According to DFT (r2SCAN), ThRh2Si2 (space group I4/mmm, #139) (+2.4% biaxial strain in the (100) plane, other dimensions held) (remark: without LO-TO splitting) has a highest-frequency Γ mode without LO–TO splitting of 343 cm-1.
At the MACE-MPA-0 (machine-learned potential) level, K6TaNbS16 (space group C2, #5) (remark: without LO-TO splitting) shows a highest-frequency Γ mode without LO–TO splitting of 492 cm-1.